Calculated properties

With PBEsol, we obtain for Al1 Co1 Mn2 in P4mm (remark: doubtful) a density of states within about 0.4 eV of the Fermi level of 0.572 states/eV per atom, a spin polarisation near the Fermi level of 52.54 % and a largest spin moment on one atom of 2.098 μB.

With LDA, we obtain for CsUZrTe5 in Pmma a density of states within about 0.4 eV of the Fermi level of 1.039 states/eV per atom, a spin polarisation near the Fermi level of 69.03 % and a largest spin moment on one atom of 1.749 μB.

Calculations on Cl replacing O (Cl_{O}) in Bi3 O1 Se3 in P63/m (1 in 4) with LDA (remark: doubtful) yield a density of states within about 0.4 eV of the Fermi level of 0.291 states/eV per atom.

With LDA, we obtain for Ni substituting for Fe in Nb2FePd in P4/mmm (25% Ni) a density of states within about 0.4 eV of the Fermi level of 0.987 states/eV per atom.

With PBEsol, we obtain for a neutral Se vacancy (next to 4 In) in SnGeIn4Se8 in R3m (28-atom cell) a density of states within about 0.4 eV of the Fermi level of 0.209 states/eV per atom.

Calculations on Al2 Ca1 Pd1 Pt1 in P4/nmm with r2SCAN yield a density of states within about 0.4 eV of the Fermi level of 0.448 states/eV per atom.

With optB88-vdW, we obtain for Ta replacing Ti (Ta_{Ti}) (14-fold site) in Bi2 Mo1 Ti5 in I4/mmm (1 in 20) a density of states within about 0.4 eV of the Fermi level of 0.930 states/eV per atom.

With HSE06, we obtain for O6 Pb2 Ru1 Sr1 in P21/c a density of states within about 0.4 eV of the Fermi level of 0.136 states/eV per atom, a spin polarisation near the Fermi level of 93.83 % and a largest spin moment on one atom of 1.579 μB.

With r2SCAN+rVV10, we obtain for a neutral missing Pt atom (v_{Pt}) (next to 8 Al, 1 Ni, 4 Pt and 1 Ru) in Al5 Ni2 Pt2 Ru1 in P4mm (40-atom cell) a density of states within about 0.4 eV of the Fermi level of 0.394 states/eV per atom.

With mBEEF, we obtain for Ta substituting for Mo (site 1 of 3) in Mo3VS3Te5 in P1 (1 in 6) a density of states within about 0.4 eV of the Fermi level of 0.467 states/eV per atom.

Calculations on a neutral Ru antisite on the Sn site (Ru_{Sn}) in Ir1 Ru1 Sn1 Ti1 in I-4m2 (32-atom cell) with PBEsol yield a density of states within about 0.4 eV of the Fermi level of 0.423 states/eV per atom.

With r2SCAN, we obtain for Mo4 Sn1 V1 in Cmmm a density of states within about 0.4 eV of the Fermi level of 0.862 states/eV per atom and an energy of mixing from Mo5Sn and V5Sn in the Cmmm structure of -30.70 meV/atom.